| Formula | Symmetry | Theory | Birefringence Δn at 589 nm for a photon energy below the direct gap | Refractive index at 589 nm (for photon energies below the direct gap) |
|---|---|---|---|---|
| CaZr(BO₃)₂ | R3̄ | r2SCAN with independent particles and HSE06's gap, at 589 nm | 0.072 | 1.79 |
| Y₂O₂Se | P3̄m1 | r2SCAN with independent particles and HSE06's gap, at 589 nm | 0.038 | 2.31 |